According to r2SCAN ΔSCF on r2SCAN+rVV10 geometries, a surface Ti atom (bonded to 5 N, and to Cl of the adsorbate; level with the adsorbate-free surface's top heavy atom; one of 4 alike) beside intact adsorbed TaCl5 on bare TiN (100) substrate (surface coverage 0.86 nm⁻²) (remark: its lab check passed, but had no case like this) has a Ti 2p3/2 core-level shift with respect to the substrate line of 0.20 eV, an initial-state Ti 2p3/2 chemical shift referenced to the substrate signal of 0.25 eV and a final-state component of the Ti 2p3/2 CLS (referenced to the substrate line) of -0.05 eV.
According to transition-state theory on ωB97M-V//r2SCAN+rVV10, the reaction O-H* + HfCl4 → O-HfCl3* + HCl (first ligand exchange) on α-cristobalite SiO2(101) with 2.4 OSiMe3 and 2.4 OH per nm² (1.63 nm² supercell) (remark: r2SCAN+rVV10 missed its lab check on barriers; the products lie above the transition state) has a log10[k(400 °C)/s⁻¹], starting from the adsorbed state of 7.8.
According to PBEsol + Boltzmann transport with a constant mean free path, PbTaS₂ in P6₃/mmc (at the r2SCAN equilibrium geometry) (remark: the same calculation in r2SCAN missed its lab check; may not be converged; so anisotropic that a polycrystal's value can lie far from the mean) has an ordinary Hall coefficient R0 at 295 K in a weak field parallel to a (negative for electron-like carriers) of 10.1 ×10⁻¹⁰ m³/C, a normal Hall coefficient at 295 K in a weak magnetic field parallel to c (negative for n-type conduction) of 6.05 ×10⁻¹⁰ m³/C and a direction-averaged ordinary low-field Hall coefficient RH at 295 K (negative for electrons) of 8.73 ×10⁻¹⁰ m³/C.
According to RPBE + defect scattering theory, a substitutional Pd impurity in columbium in Im3̄m has a Δρ0/c in the dilute limit of 2.58 μΩ cm per at.%.
At the HSE06 (relaxed in HSE06) level, an interstitial N2 molecule in amorphous InGaZnO4 (cooled at 270 K/ps) (at a site beside a void where it rests at charge 0 as an N2 molecule, with N bonded to no metal, and N bonded to no metal, Fermi level at the conduction band minimum, against N2 gas) (remark: a learned potential made the glass; not checked against measurements; without dispersion; one site in one model) shows a defect formation energy E^f[X^q] for q = 0 of 1.12 eV.
According to r2SCAN+rVV10, the reaction AsH2* → AsH* + H* (decomposition of an adsorbed fragment; the group's H moves to a surface Si atom that is bonded to its site, and its As atom bonds to a surface Si atom that is bonded to its site) at neighbouring atoms of two dimers in one row (Si-AsH2 and Si-H) on otherwise clean Si(001)-2×1 (2.36 nm² cell) (remark: not checked against measurements; the reference surface isn't in its lowest form) has a ΔEr to the product at the lowest-energy site found of -1.37 eV.
According to PBEsol ΔSCF on r2SCAN+rVV10 geometries, a surface Cu atom (bonded to 9 Cu, and to Si of the adsorbate; level with the adsorbate-free surface's top heavy atom; Cu-Cu 2.50 to 2.59 Å, Cu-adsorbate Si 2.57 Å) beside reacted SiH3(NiPr2) (split into C6H16NSi (on Cu) and H (on Cu)) on clean Cu(111) (surface coverage 1.14 nm⁻²) (remark: its lab check passed, but had no case like this; other products may be lower) has a Cu 2p3/2 binding energy (referenced to the Fermi level, calibrated to one measured line) of 932.75 eV and a Cu 2p3/2 core-level shift with respect to the substrate line of -0.06 eV.
According to rev-vdW-DF2//r2SCAN+rVV10, the etch step *MoOF2 + *F → MoOF3(g) (the Mo is an adatom, and takes F from the terrace) on Mo(110) bearing 3.6 terrace F per nm² (1.12 nm² supercell) (remark: not checked against measurements; the open-shell product is less sure) has an overall barrier including desorption (largest rise from any state to a later one) of 4.28 eV.
At the RPBE//r2SCAN+rVV10 level, the reaction Si2H6(g) → Si2H5* + H* (dissociative adsorption) at two bonded surface atoms (bare Ge and bare Ge) on otherwise H-terminated Ge(110) (1.36 nm² supercell) (remark: r2SCAN+rVV10 missed its lab check on barriers) shows an activation energy from the adsorbed state of 0.78 eV, a transition-state energy relative to the separated reactants of 1.02 eV, a reverse barrier of 1.69 eV and an overall energy barrier (largest rise from any state to a later one) of 1.02 eV.
At the ωB97X-D3(BJ) level, the gas-phase abstraction Co(tmeda)Cl2 + H → Co(CH3N(CH3)CH2CHN(CH3)CH3)Cl2 + H2 (tmeda: tetramethylethylenediamine) (remark: spin-contaminated) shows a ΔSr(T = 298 K, P = 1 bar) of 34.5 J/(mol K) and a zero-point vibrational energy contribution to the heat of reaction of -9.9 kJ/mol.
According to transition-state theory on HSE06-D3(BJ)//r2SCAN+rVV10, tricarbonyl(trimethylenemethane)ruthenium adsorbed on a full inhibitor layer of butylphosphonic acid (bound by BuPO3H2 + OH* → PC4H10O3* + H2O; 3.3 per nm²) on amorphous HfO₂ surface bearing 6.7 OH groups per nm² (1.19 nm² surface unit cell, gas-phase pressure of 10 Pa) (remark: not checked against measurements; one patch of a glass that a learned potential made; with estimated vibrations) has a base-10 logarithm of the equilibrium fractional coverage of the intact adsorbate at 250 °C, without reactions of -8.6.
At the r2SCAN level, a Zn atom (bonded to 4 O; 2.49 Å from the defect) at interstitial H (charge -1; as a hydroxyl; nearest metals Zn at 2.4 Å, Zn at 2.4 Å, Zn at 2.5 Å, In at 2.7 Å and In at 3.0 Å) in a-InZnO (In:Zn = 1:1) (remark: such values missed their lab check; a learned potential made the glass; it may ionize in a larger cell; metals trap two of the electrons, and in HSE06 such forms are almost never as stable as charge +1) shows a C_Q(⁶⁷Zn) of 17.8 MHz and an EFG asymmetry parameter η of 0.81.
At the HSE06 on r2SCAN geometries level, a Zn atom (bonded to 4 O at 1.91 to 2.07 Å) in a-InGaZnO (In:Ga:Zn = 2:1:2) (defect-free, melt-quenched sample 2) (remark: such values missed their lab check; a learned potential made the glass; the sign means little, as η is near 1) shows a C_Q(⁶⁷Zn) of 18.9 MHz.
According to r2SCAN-D4//ωB97X-D3(BJ), the gas-phase ion-pair formation e⁻ + Ru(CO)3(thf) → Ru(CO)2(thf)⁻ + CO⁺ + e⁻ (thf: tetrahydrofuran) (remark: not checked against measurements) has a thermodynamic threshold (T = 0 K) of 14.93 eV.
At the r2SCAN+rVV10//rev-vdW-DF2 level, the elementary step CH₃NH₂* + * → CH₃NH* + H* on Ru(101̄1) (remark: the same calculation in rev-vdW-DF2 missed its lab check) shows an activation barrier relative to the adsorbed reactant of 0.87 eV and an apparent activation barrier, referenced to the gas-phase reactant of -0.69 eV.
At the scalar-relativistic ωB97M-V level, an isolated neutral S–Hf atom pair (collision: head-on, energy: CM frame, electronic state: lowest found) (remark: not checked against measurements) shows a distance of closest approach at 1000 eV of 0.575 Å and a distance of closest approach at 3000 eV of 0.4065 Å.
According to TASK on r2SCAN geometries, N-doped 4H-SiC (P6₃mc, 0.781% of C sites substituted, 3.8×10²⁰ cm⁻³) (ordered array of neutral impurities on hexagonal (h) sites, 4 nearest-neighbor Si, pure host's r2SCAN lattice, local symmetry 3m, spin-orbit coupling neglected) (remark: not checked against measurements) has a theoretical undoped band-gap energy Eg0 of 2.955 eV.
According to ωB97M-V//ωB97X-D3(BJ), the gas-phase ion-pair process e⁻ + WF₃(NH₂) → WF₃⁺ + NH₂⁻ + e⁻ (remark: not checked against measurements; a ground state's spin is unsure; spin-contaminated) has a thermodynamic threshold (T = 0 K) of 11.51 eV.
According to r2SCAN, Cl on O's site in amorphous In-Ga oxide (In:Ga = 1:1) (remark: a learned potential made the glass; not checked against measurements; some of its traps are shallow in r2SCAN, and may ionise in a larger cell) has a site-to-site variation (standard deviation) of the +1/-1 defect level of 0.33 eV.
According to r2SCAN+rVV10, a surface F atom (bonded to 2 Al; 1.3 Å below the surface's top heavy atom; one of 2 alike) of amorphous Al2O3 with 7.2 F per nm² (remark: one small patch, and a learned potential made the glass; the surface is metastable, as it has a lower form) has a shortest F–Al bond of 1.78 Å and a maximum bond distance r_max(F–Al) of 1.84 Å.
At the harmonic transition-state theory on rev-vdW-DF2 level, the reaction SiCl* + H* → HCl* + Si* on Rh(111) (remark: this method missed its lab check on barriers; only an estimate, as no saddle converged) shows a log10 k_fwd (s⁻¹ per site, unit coverages) at 200 °C of -3.6, a log10 k_fwd (s⁻¹ per site, unit coverages) at 300 °C of -0.6, a log10 k_fwd (s⁻¹ per site, unit coverages) at 400 °C of 1.6 and a log₁₀(k_−1/s⁻¹), reverse step, per site with θ = 1 for each reacting adsorbate, T = 300 °C of 11.8.
According to r2SCAN+rVV10, one H2O molecule in SiOₓ (amorphous, x = 1.5, cell formula Si₄₄O₆₆) (single-cell bottleneck in a ring containing 7 silicon and 5 oxygen atoms, center-to-nearest-atom distance 2.29 Å in the pristine glass, closest approach 1.67 Å between H and O) (remark: not checked against measurements; the glass is a bond-switching model) has a gas permeation barrier, taken as the maximum insertion energy along the easiest path through the glass with respect to the free gas of 0.22 eV, a diffusion barrier (highest point on the lowest-barrier path through the glass, relative to the lowest-energy site) of 0.89 eV and a ΔZPE (permeation barrier) of 0.11 eV.
At the ωB97M-V/SMD//B3LYP-D4 with 12 explicit outer waters level, [CoF₃(H₂O)₃] = [CoF₃(OH)(H₂O)₂]⁻ + H⁺ in aqueous solution (remark: this method missed its lab check; the method's mean absolute error on like measurements is 1.6 log units; a species may have a lower form; a structure keeps a stray imaginary mode) shows a pKa (25 °C) of 8.5 and a ΔrG° at 25 °C of 48.3 kJ/mol.
According to rev-vdW-DF2, the reaction SiI2OH* → SiIOH* + I* on Si-terminated Mo3Si(110) (remark: this method missed its lab check) has an activation barrier relative to the adsorbed reactant of 0.17 eV.
According to a collision-limit estimate on PBE0-D3(BJ), the gas-phase reaction BH2(OEt) → BH(OEt) + H (remark: not checked against measurements) has an upper-bound log10 k(p→∞) at 200 °C, with k in s⁻¹ of -29.2, an upper-bound log10 k(p→∞) at 300 °C, with k in s⁻¹ of -21.1 and an upper-bound log10 k(p→∞) at 400 °C, with k in s⁻¹ of -15.5.
According to transition-state theory on rev-vdW-DF2//r2SCAN+rVV10, the reaction N-H* + HfCl4 → N-HfCl3* + HCl at a full inhibitor layer of butylamine (bound by BuNH2 → C4H11N*; 1.7 per nm²), less one molecule per cell, on a-Si₃N₄ with 4.3 NH₂/nm² and 4.3 NH/nm² (1.16 nm² surface unit cell, gas-phase pressure of 10 Pa) (remark: not checked against measurements; from a constrained structure, not a true saddle; its edge-sharing tetrahedra may be unusually reactive; one patch of a glass that a learned potential made; the products lie above the transition state; the slab has a lower form; with estimated vibrations) has a log₁₀ of the net reaction rate per surface site (s⁻¹) at 150 °C, side reactions ignored of -2.8, a log₁₀ of the net reaction rate per surface site (s⁻¹) at 250 °C, side reactions ignored of 0.9 and a log₁₀ of the net reaction rate per surface site (s⁻¹) at 350 °C, side reactions ignored of 3.3.
According to r2SCAN, the bound B–vacancy pair, with the vacancy on the Al site, in nickel monoaluminide in Pm3̄m (B with 8 Ni and 6 Al neighbors) (remark: rough, from a coarse k-mesh) has a relaxation volume ΔV_rel of -6.9 Å3.
At the r2SCAN+rVV10 on rev-vdW-DF2 geometries level, one Ag atom on free-standing pristine monolayer 1H-TaS2 (remark: this method missed its lab check; noisy, as this method makes the sheet falsely magnetic) shows an E_bind at the most favourable binding site, free-atom reference, positive when bound of 2.07 eV and a transition-state energy for penetration relative to the free atom of 2.43 eV.
At the r2SCAN level, an ordered alloy formed by replacing 1 out of every 4 In atoms with Ga in indium monophosphide in F4̄3m (charge-neutral In₃GaP₄ cell with P4̄3m symmetry, sheared on the (111) plane in the [112̄] direction, remaining stresses relaxed to zero) shows a deformation energy (21% strain in shear) of 81.1 meV per atom, a deformation energy (24.5% strain in shear) of 105.8 meV per atom, a deformation energy (28% strain in shear) of 132.1 meV per atom, a deformation energy (31.5% strain in shear) of 159.8 meV per atom, a deformation energy (35% strain in shear) of 188.3 meV per atom and a deformation energy (38.5% strain in shear) of 217.2 meV per atom.
At the PBEsol + Landauer transport level, the Σ59 (7-13)[11-2] symmetric tilt grain boundary in fcc Ag (remark: the same calculation in r2SCAN missed its lab check) shows a specific resistance of 0.167 fΩ m², a mean electron reflectance of 12.8 % and a Landauer–Büttiker conductance per unit area of 0.7684 ×10¹⁵ S/m².
At the PBEsol level, Ca/Hf co-substituted wurtzite Al₀.₆₇Sc₀.₃₃N with cation-site fractions of 2.08% Ca and 2.08% Hf (zero pressure, single Al₃₀Sc₁₆HfCaN₄₈ SQS realization, uniform (no nucleation or domain walls) switching through the layered hexagonal structure) (remark: the same calculation in r2SCAN+rVV10 missed its lab check; real films switch at far lower fields) shows a forward intrinsic coercive field (maximum-slope estimate from the switching path) of 8.0 MV/cm and a homogeneous-switching coercive field from the path's steepest slope, backward of 7.6 MV/cm.
According to PBE0-D3(BJ)/SMD//B3LYP-D4 with no outer waters, the aqueous half-reaction [Pt(OH)3(H2O)3]⁺ + 2 H⁺ + 2 e⁻ ⇌ [Pt(OH)(H2O)3]⁺ + 2 H2O (remark: the same calculation in ωB97M-V/SMD missed its lab check; the method's mean absolute error on like measurements is 0.38 V) has a standard reduction potential E° versus the standard hydrogen electrode of 1.02 V.